Calculated properties

r²SCAN+SOC run on Zr2Pd9Al (P4/mmm), Ta substituting for Zr, 1 in 4 (remark: doubtful: it includes the strain energy of another functional's geometry) finished: energy of substitution = 1.37 eV
HSE06 hybrid DFT run on O1 Y3 (P6322), neutral interstitial O, 24-atom supercell finished: density of electronic states g(E) within roughly 0.4 eV on either side of the Fermi level = 0.849 states/eV per atom
DFT-LDA run on Ag1 Cl1 (R3m), Se incorporated on the Cl sublattice (site 2 of 4), on 1 of 16 sublattice sites (remark: doubtful: it includes the strain energy of another functional's geometry) finished: energy of substitution = 1.28 eV
GGA-PBEsol run on Ag1 Au3 In4 O8 (R-3m) finished: elastic Debye temperature θD = 269.4 K
r²SCAN+SOC run on CaLaN4 (C2), neutral La-on-Ca antisite, 24-atom cell, from the pure elements (remark: doubtful: it includes the strain energy of another functional's geometry) finished: defect formation enthalpy ΔHf = -1.25 eV
HSE06 hybrid DFT run on MoRu2Ni2 (I4mm), Pb substituting for Mo, 1 in 5 finished: density of electronic states g(E) within roughly 0.4 eV on either side of the Fermi level = 0.824 states/eV per atom
r2SCAN meta-GGA run on Cl6 Cs1 Li1 Te1 (P312) finished: atomic volume = 33.1 Å^3/atom
r2SCAN meta-GGA run on Mn1 Pd6 Ti1 (P4/mmm) finished: unit-cell edge length a = 3.897 Å, unit-cell edge length c = 7.835 Å